DFT results

According to HISS, the (110) face of Ba₅AgZn₄ (space group P4/mmm, no. 123) (5.7 Å slab) (remark: doubtful: it includes the strain energy of another functional's geometry) has a specific surface energy of 0.41 J/m^2.

According to DFT-r2SCAN, the (100) face of Sc₂Al₃Ge₂ (space group C2/m, no. 12) (9.6 Å slab) has a work function φ of 3.98 eV.

At the r²SCAN+D3(BJ) level, Cu₂PS₄ (space group I4̄2m, no. 121) shows a formation energy per atom of -0.38 eV per atom.

At the DFT-PBEsol level, substitutional As on the O site (AsO) in hexagonal dilithium peroxide (space group P6₃/mmc, no. 194) (25% As substitution) (remark: doubtful: the moment doesn't fit the electron count, so bands are partly filled on this k-mesh) shows a computed highest occupied to lowest unoccupied eigenvalue gap of 0.000 eV.

At the r²SCAN+SOC level, the (112̄0) face of Ba₂SnTe₃ (space group P3̄m1, no. 164) (7.1 Å slab) (remark: doubtful: it includes the strain energy of another functional's geometry) shows a specific surface energy of 0.52 J/m^2.

At the DFT-PBEsol level, the (100) face of La₂Cu₂O₅ (space group Pbam, no. 55) (10.8 Å slab) shows a work function φ of 3.40 eV.

According to DFT-HSE06, the (101̄0) face of Li₂TeF₆ (space group P3̄1m, no. 162) (13.1 Å slab) has a VBM depth below vacuum of 7.22 eV.

At the DFT-r2SCAN level, Te substituting for Se (6-fold site) in Sc6ZrSe8 (space group I4/mmm) (1 in 16) shows a unit-cell parameter a of 7.724 Å, a c of 10.95 Å, a mean distance between the dopant and its 6 nearest neighbours of 2.866 Å and an atomic volume change ΔΩ/Ω_0 of 2.064 %.